Computed values

At the LAK on r2SCAN geometries level, a Zn atom (bonded to 4 O; 3.67 Å from the defect) at an O vacancy (charge 0; the missing O was bonded to 1 In, 2 Ga and 1 Zn; nearest metals Ga at 1.6 Å, In at 2.1 Å, Ga at 2.2 Å, Zn at 2.5 Å and Ga at 2.9 Å) in amorphous InGaZnO4 of low density (4.75 g/cm³) (remark: such values missed their lab check; a learned potential made the glass) shows a C_Q (e²qQ/h) of ⁶⁷Zn of 16.3 MHz.